First-principles data

crystal & symmetry & functional & result \\
\hline
tetragonal IrMo4Nb5 & P4/mmm & r2SCAN & Nb–Mo nearest-neighbor distance 2.75 Å; Nb–Ir nearest-neighbor distance 2.79 Å \\
orthorhombic CsAsSe2 & Pbca & r2SCAN+rVV10 & As–Se nearest-neighbor distance 2.32 Å; Cs–Se nearest-neighbor distance 3.70 Å \\
TiTa5Sn2 & P-4m2 & r2SCAN & dNN(Ta–Ta) 2.64 Å; Ti–Ta nearest-neighbor distance 2.64 Å; Ti–Sn nearest-neighbor distance 2.93 Å \\
cubic PuAcCs2O6 & Fm-3m & r2SCAN & Pu–O nearest-neighbor distance 2.02 Å; Ac–O nearest-neighbor distance 2.51 Å; Cs–O nearest-neighbor distance 3.21 Å \\
rhombohedral SnYbLa2O6 & R-3 & r2SCAN & Sn–O nearest-neighbor distance 2.07 Å; Yb–O nearest-neighbor distance 2.29 Å; La–O nearest-neighbor distance 2.37 Å \\
tetragonal NaPuMoO8Se & I-4 & r2SCAN & Se–O nearest-neighbor distance 1.65 Å; Mo–O nearest-neighbor distance 1.78 Å; Pu–O nearest-neighbor distance 2.40 Å; Na–O nearest-neighbor distance 2.53 Å \\
tetragonal ordered K0.6Na0.4I0.6Br0.4 & I4/mmm & r2SCAN+rVV10 & Na–Br nearest-neighbor distance 2.78 Å; K–Br nearest-neighbor distance 3.18 Å; K–I nearest-neighbor distance 3.40 Å \\
triclinic C32H30CoN2O10 & P-1 & r2SCAN+rVV10 & H–O nearest-neighbor distance 0.99 Å; H–C nearest-neighbor distance 1.08 Å; C–O nearest-neighbor distance 1.21 Å; N–C nearest-neighbor distance 1.34 Å; dNN(C–C) 1.38 Å; Co–O nearest-neighbor distance 2.07 Å \\
monoclinic Pt3Ni4W & C2/m & r2SCAN & Ni–Pt nearest-neighbor distance 2.57 Å; W–Ni nearest-neighbor distance 2.59 Å \\
tetragonal Rh8Fe & I4/mmm & r2SCAN & dNN(Rh–Rh) 2.66 Å; Fe–Rh nearest-neighbor distance 2.67 Å \\
orthorhombic ScCuS2 & Pnma & r2SCAN & Cu–S nearest-neighbor distance 2.26 Å; Sc–S nearest-neighbor distance 2.52 Å \\
tetragonal BiCu2Pd9 & P4/mmm & r2SCAN & Pd–Cu nearest-neighbor distance 2.67 Å; dNN(Pd–Pd) 2.69 Å; Pd–Bi nearest-neighbor distance 2.83 Å \\